Computed values

HISS predicts that orthorhombic ruthenium diboride (strained +2.25% in shear between [001] and [100]) has a lowest optical phonon at the zone centre (negative if imaginary) of 165.6 cm⁻¹.

GFN1-xTB (tight binding) gives B20 cobalt monosilicide (P213, no. 198) (-1.2% [110] uniaxial strain) a lowest optical phonon at the zone centre (negative if imaginary) of 166.4 cm⁻¹.

r²SCAN+D3(BJ)-ATM predicts that H5KNa2Zn (Immm, no. 71) (biaxial ε_∥ = -0.5%, (001) plane) has a lowest optical phonon at the zone centre (negative if imaginary) of 87.96 cm⁻¹, a mean electronic relative permittivity of 3.831 and a long-wavelength refractive index (mean over directions) of 1.957.

DFT-PBEsol gives Al2Ti3W (P-3m1, no. 164) a lowest optical phonon at the zone centre (negative if imaginary) of 136.3 cm⁻¹.

DFT-PBEsol gives CCrNZr (R3m, no. 160) (remark: not the ground state) a lowest optical phonon at the zone centre (negative if imaginary) of 182.1 cm⁻¹.

DFT-r2SCAN predicts that CoPd3 (P4/mmm, no. 123) (biaxial ε_∥ = +1%, (001) plane) has a lowest optical phonon at the zone centre (negative if imaginary) of 97.73 cm⁻¹.

MACE-MPA-0 (machine-learned potential) gives Mo2Ta3W (P4/mmm, no. 123) a lowest optical phonon at the zone centre (negative if imaginary) of 70.43 cm⁻¹.

EAM (force field) predicts that CoCuPt2 (P4/mmm, no. 123) has a lowest optical phonon at the zone centre (negative if imaginary) of 79.35 cm⁻¹.